First-principles data

When Rh3GaAs2 (Pnma, no. 62) is calculated with HSE06 hybrid DFT, the calculated band gap is 0.00 eV.
When Bi4W2TeO15 (C2/c, no. 15) is calculated with r²SCANh, the calculated band gap is 3.19 eV.
We ran HSE06 hybrid DFT on Mg3SnO2(PO4)2 (P21/c) and found that its calculated band gap is 5.62 eV.
When Hg2Zn2Se3S (C2, no. 5) is calculated with HSEsol, the calculated band gap is 1.05 eV.
We ran HSE06 hybrid DFT on vanadium dioxide fluoride (Cc, no. 9) and found that its calculated band gap is 3.47 eV.
When Sr5V3O13 (P-6, no. 174) is calculated with HSE06 hybrid DFT, the calculated band gap is 3.74 eV.
We ran HSE06 hybrid DFT on Si3O3N2 (Ima2, no. 46) and found that its calculated band gap is 6.55 eV.
We ran HSE06 hybrid DFT on orthorhombic germanium(II) sulfide (Pnma, no. 62) and found that its calculated band gap is 1.66 eV. Measurements on it find a band gap of 1.65 eV.
When Mg3ZnIn8S16 (P2/m, no. 10) is calculated with an optimally tuned hybrid with spin-orbit coupling, the calculated band gap is 2.38 eV.
We ran HSE06 hybrid DFT on Li3SiS (R-3m, no. 166) and found that its calculated band gap is 0.80 eV.
We ran r2SCAN meta-GGA on Ti2V2C3 (C2/m) and found that its calculated band gap is 0.00 eV.
When RbLaO2 (P63/mmc, no. 194) is calculated with HSE06 hybrid DFT, the calculated band gap is 4.97 eV.
We ran r2SCAN meta-GGA on CuAu (I41/amd, no. 141) and found that its calculated band gap is 0.00 eV.
When Ag2MgP2S6 (C2/c, no. 15) is calculated with HSE06 hybrid DFT, the calculated band gap is 3.56 eV.
We ran HSE06 hybrid DFT on Mg3Zn12GeF32 (Cmmm, no. 65) and found that its calculated band gap is 4.48 eV.
We ran an optimally tuned hybrid on Li2BeO2 (I-42d) and found that its calculated band gap is 9.30 eV.
When Cs4Li3TaAs4 (I-42m, no. 121) is calculated with HSE06 hybrid DFT, the calculated band gap is 1.76 eV.
When Cs2GaAlSe4 (C2/c, no. 15) is calculated with HSE06 hybrid DFT, the calculated band gap is 3.11 eV.
We ran r²SCAN+rVV10 on Cs2Ge2O3 (I213, no. 199) and found that its calculated band gap is 1.85 eV.
We ran r2SCAN meta-GGA on CuPaO3 (C2/m, no. 12) and found that its calculated band gap is 1.64 eV.
We ran r²SCANh on Hg3Te2Se (C2, no. 5) and found that its calculated band gap is 1.50 eV.
We ran HSE06 hybrid DFT on Ag9Te4 (I4122) and found that its calculated band gap is 0.00 eV.
We ran HSE06 hybrid DFT on V2Mo4O17 (P-1, no. 2) and found that its calculated band gap is 2.31 eV.
We ran r²SCANh on Cu16Cd7ZnSi8Te8S24 (Cm, no. 8) (spin polarisation off) and found that its calculated band gap is 1.68 eV.